DFT-PBE run on hexagonal niobium phosphide (NbP) (P-6m2) finished: ΔH_f = -1.04 eV/atom
HSE06@PBE run on tungsten telluride (WTe2), sheet, uniaxial ε = +1.5% along the shortest lattice translation finished: calculated band gap = 1.56 eV
DFT-PBE run on orthorhombic ordered W0.5Mo0.5 (Cmme) finished: DOS within ~0.2 eV of E_F = 0.553 states/eV per atom, average Fermi velocity = 7.197 10⁵ m/s, Hill-averaged shear modulus G_H = 134.4 GPa, aggregate Young's modulus Y (VRH) = 348.0 GPa, ν_VRH = 0.294, polycrystalline longitudinal elastic wave velocity v_l = 5.636 km/s
DFT-r2SCAN run on tetragonal Cd7Sn (P4/mmm), sheared by +4.5% between the [001] and [100] axes finished: average nearest-neighbor distance ⟨d_NN⟩ = 3.085 Å, shortest Sn–neighbor distance in the first coordination shell = 3.143 Å, d_max from Sn to its first coordination shell = 3.338 Å
DFT-PBE run on rhombohedral ordered InP0.5As0.5 (R3m), (0001) in-plane biaxial strain of +1.2% finished: strain perpendicular to the (0001) plane = -0.674 %
PET-OMat-S+D3(BJ) (machine-learned potential) run on trigonal Sn2PtS6 (P-3m1) finished: bulk modulus = 42 GPa
DFT (LDA) run on TaBiO4 (Cmcm) finished: ΔH_f = -2.57 eV/atom
vdW-DF-C09 run on WMo3Se3Te5 (P3m1) finished: calculated smallest valence-to-conduction band gap at the same k-point = 0.546 eV
DFT-PBE run on Ga3P2N, sheet finished: electron affinity = 3.97 eV
EAM (force field) run on trigonal Co7Cu3 (P3m1) finished: cell volume per atom = 11.3 A^3/atom
DFT-PBE run on cubic Cr12Fe11C6 (Fm-3m) finished: ΔH_f = 0.01 eV/atom
DFT (LDA) run on trigonal CaHg2Bi2 (P-3m1) finished: DOS within ~0.2 eV of E_F = 0.324 states/eV per atom